clean (110) surface of tungsten, reaction TiCl4 → TiCl2* + Cl* + Cl* (in which further bonds part too), cell footprint 1.13 nm² by rev-vdW-DF2//r2SCAN+rVV10 (remark: not checked against measurements; other bonds change too) -> annealed-surface reaction energy, separated reactants to adsorbed products -3.73 eV
the reaction Ru(dmpd)2* + H* → Ru(dmpd)* + Hdmpd* on Ru(10-15), Hdmpd: 2,4-dimethyl-1,3-pentadiene, dmpd: 2,4-dimethylpentadienyl by rev-vdW-DF2 (remark: this method puts whole depositions too far uphill) -> reaction energy for separately adsorbed reactants and products -1.68 eV
amorphous SiCN:H with a hydrogen content of 39 at.% (simulation cell Si₃₆N₂₂C₂₈H₅₄), reaction Si-H + HCl → Si-Cl + H2 of one molecule with one Si-H bond, one 1.49 Å bond chosen for a low-energy saddle point, first coordination shell 1 H + 1 N + 2 C around the attacked Si and 1 Si around the leaving H by r2SCAN on r2SCAN+rVV10 geometries (remark: the same calculation in r2SCAN+rVV10 missed its lab check on reaction energies; the glass is a bond-switching model) -> reaction energy ΔE (from the isolated molecule and bare glass, byproduct released as gas, negative if favorable) -1.00 eV
the reaction HCO* → CH* + O* on Rh(111) precovered with 4.0 C per nm², 1.01 nm² cell by optB88-vdW//rev-vdW-DF2 (remark: not checked against measurements) -> reaction energy for separately adsorbed reactants and products 0.04 eV
the reaction CH3C(CH)OH* → CH3C(CH)O* + H* on Ir(111) by optB88-vdW//rev-vdW-DF2 (remark: not checked against measurements) -> reaction energy for separately adsorbed reactants and products -0.59 eV
a-SiO₂ (4.1 OH/nm²), reaction [CH2O3S]H* + RuO4 → [CH2O3S]ORuO2(OH)* at a full inhibitor layer of methanesulfonic acid (bound by MeSO3H + OH* → CH3SO3* + H2O; 3.4 per nm²), less one molecule per cell,, cell footprint 1.45 nm² by ωB97M-V//r2SCAN+rVV10 (remark: not checked against measurements; one patch of a glass that a learned potential made; the slab has a lower form) -> energy of the adsorbed products relative to the separated reactants -2.04 eV
the reaction C2H5* + O* → CH3CH* + OH* on Mo(111) by optB88-vdW//rev-vdW-DF2 (remark: not checked against measurements) -> reaction energy for separately adsorbed reactants and products 0.58 eV
decomposition of adsorbed Rh(CH₃C(CH₂)CH₃)F₅ to adsorbed RhF₅ and CH₃C(CH₂)CH₃ species on the Al/Rh-terminated (110) surface of RhAl by optB88-vdW//rev-vdW-DF2 (remark: this method puts whole depositions too far uphill) -> reaction energy for separately adsorbed reactants and products -0.87 eV